DFT results

Task: estimate the DFT (r2SCAN) result for monoclinic CuAgZr₄ (C2/m) (+0.75% uniaxial strain along [010]).
Answer: V/N 20 Å³/atom

Task: estimate the PET-MAD-S 1.6 (machine-learned potential) result for trigonal Nb₃CN₂ (P3̄m1).
Answer: V/N 11 Å³/atom

Task: estimate the SevenNet-l3i5 (machine-learned potential) result for PbSrHf2O6 (Pmm2).
Answer: V/N 14 Å³/atom

Task: estimate the DFT (PBE) result for Cu2HgSnS4 (Pmn21).
Answer: V/N 22 Å³/atom

Q: What does MACE-MPA-0 (machine-learned potential) give for orthorhombic GaInSeTe (Ima2) (+2% biaxial strain in the (001) plane)?
A: The V/N is 30 Å³/atom.

Q: What does rigid-ion Morse (force field) give for rhombohedral NiCoO₂ (R3̄m) (-0.75% uniaxial strain along [0001])?
A: The V/N is 9 Å³/atom.

Task: estimate the DFT (PBE) result for rhombohedral AlInN₂ (R3m) (at 8 GPa).
Answer: V/N 13 Å³/atom

Task: estimate the DFT (PBE) result for tetragonal SnCuP₂ (I4̄2d).
Answer: V/N 22 Å³/atom

Task: estimate the PET-OMAD-S (machine-learned potential) result for hexagonal Ru₃YSi₂ (P6/mmm) (-3% biaxial strain in the (0001) plane).
Answer: V/N 15 Å³/atom

Q: What does SevenNet-0 (machine-learned potential) give for tetragonal TaTiSr₂O₆ (P4/mmm)?
A: The V/N is 13 Å³/atom.

Q: What does PET-MAD-S 1.6 (machine-learned potential) give for monoclinic Ir₂TiHfSi₄ (Pm) (-2% uniaxial strain along [010])?
A: The V/N is 15 Å³/atom.

Q: What does DFT (PBEsol) give for CoAg (P63/mmc) (spins ferromagnetic)?
A: The V/N is 14 Å³/atom.